a-Te-Ge-As (44 at.% Ge and 6 at.% As, balance Te) by r²SCAN with HSE06's shift (remark: a learned potential made the glass; this method failed a lab check: Tauc gap, between like materials) => calculated Tauc gap 0.382 eV
a-IGTO (In:Sn:Ga = 51:35:14) by r²SCAN with HSE06's shift (remark: a learned potential made the glass) => refractive index at 633 nm 2.070
a-(Al₀.₅₄La₀.₄₆)₂O₃ by r²SCAN (remark: a learned potential made the glass) => static dielectric constant 16.1
amorphous Ge46Si17Se27Te10 by r²SCAN with HSE06's shift (remark: a learned potential made the glass) => refractive index at 1550 nm 3.731
amorphous tantalum niobium silicon oxide (Ta₀.₅Nb₀.₄₄Si₀.₀₆O₂.₄₇) by r²SCAN+rVV10 (remark: a learned potential made the glass) => density 5.643 g/cm³, Young's modulus 77.3 GPa, mean coordination of the cations 5.43, mean bond length 1.935 Å, formation energy -2.93 eV/atom
a-Te-Sb-Ge-As (18 at.% Sb, 16 at.% Ge and 15 at.% As, balance Te) by r²SCAN (remark: a learned potential made the glass) => static dielectric constant 32.6
amorphous Ge25Sb24Se28Te23 by r²SCAN with HSE06's shift (remark: a learned potential made the glass) => refractive index at 1550 nm 4.319
a-Se-As-Ge-Te (27 at.% As, 13 at.% Ge and 8 at.% Te, balance Se) by r²SCAN with HSE06's shift (remark: a learned potential made the glass; this method failed a lab check: Tauc gap, between like materials) => calculated Tauc gap 1.47 eV
Fe-B-Ni amorphous alloy (20 at.% B and 5 at.% Ni, balance Fe) by r²SCAN (remark: a learned potential made the glass) => density 7.405 g/cm³, mean coordination 12.1, mean bond length 2.467 Å, formation energy 0.0214 eV/atom
a-Zr₂₃.₄Hf₁₄.₄O₃₅.₅N₂₆.₇ by r²SCAN+rVV10 (remark: a learned potential made the glass) => density 7.276 g/cm³, Young's modulus 156 GPa, mean coordination of the cations 6.08, mean bond length 2.152 Å, formation energy -2.78 eV/atom
amorphous tin indium zinc gallium oxide (Sn₀.₄₅In₀.₂₉Zn₀.₁₈Ga₀.₀₈O₁.₆₃₅) by r²SCAN (remark: a learned potential made the glass) => static dielectric constant 14.9
amorphous Hf58Si30Zr12 oxynitride with 43% N by r²SCAN (remark: a learned potential made the glass) => static dielectric constant 19.2
amorphous indium tin aluminum oxide (In₀.₃₈Sn₀.₃₆Al₀.₂₆O₁.₆₈) by r²SCAN+rVV10 (remark: a learned potential made the glass) => density 5.927 g/cm³, Young's modulus 123 GPa, mean coordination of the cations 5.48, mean bond length 2.045 Å, formation energy -2.12 eV/atom
a-Te-S-Ge (37 at.% S and 19 at.% Ge, balance Te) by r²SCAN with HSE06's shift (remark: a learned potential made the glass) => refractive index at 1550 nm 3.234
amorphous Si18Te82 by r²SCAN+rVV10 (remark: a learned potential made the glass) => density 5.052 g/cm³, Young's modulus 17.5 GPa, mean coordination 2.48, mean bond length 2.659 Å, formation energy 0.0615 eV/atom
amorphous aluminum scandium silicon oxide (Al₀.₅₅Sc₀.₃₅Si₀.₁O₁.₅₅) by r²SCAN with HSE06's shift (remark: a learned potential made the glass) => calculated Tauc gap 5.94 eV, refractive index at 633 nm 1.789